Simulation summary

Task: estimate the HSE06 result for copper substituting for platinum (next to 4 Pd and 8 Pt) in MoPt$_6$Pd in P4/mmm (substitution level 1/24).
Answer: mean density of states in a window of roughly ±0.4 eV centred on E$_F$ 0.698 states/eV per atom

Q: What does r2SCAN+rVV10 give for MoWNi$_8$ in P2/m (remark: doubtful: it includes the strain energy of another functional's geometry)?
A: The enthalpy of mixing ΔH$_{mix}$ from the R$\bar{3}$m end members MoNi$_4$ and WNi$_4$ is 0.541 meV per atom.